With HSE, we obtain for a (11-20)-oriented surface of IrCo₂ (No. 187) (6.5 Å film) (remark: not the ground state) a calculated band gap of 0.00 eV.

With N12-SX, we obtain for a (11-20)-oriented surface of MgBe₂Zn₂S₅ (No. 160) (5.5 Å film) a calculated band gap of 3.66 eV.

With HSE, we obtain for a (010)-oriented surface of nickel tungstate (No. 14) (9.3 Å film) a calculated band gap of 3.26 eV. Experimentally, bulk NiWO4 (wolframite, P2/c) has a band gap of 2.97 eV.

Calculations on a (100) thin film of Mg₂LaZn₂ (about 9 Å thick (on the ordered crystal's own axes), with Sc for the outermost La) with HSE yield a calculated band gap of 0.00 eV.

With HSEsol, we obtain for a (010)-oriented surface of Sr₃Cd₂P₄ (No. 12) (8.6 Å film) a calculated band gap of 0.78 eV.

Calculations on AuCu₂Sn₄ (No. 166) with HSE yield a calculated band gap of 0.00 eV.

With HSE, we obtain for RuPtNi3Al5 (P4mm) a calculated band gap of 0.00 eV.

Calculations on a two-dimensional crystal of NbMo₃S₈ (No. 8) (2 layers) with HSE12s yield a calculated band gap of 0.00 eV.